Calculated properties

With HSE06, we obtain for intermetallic Mg6CuAg (I4/mmm) a formation energy per atom of -0.07 eV/atom.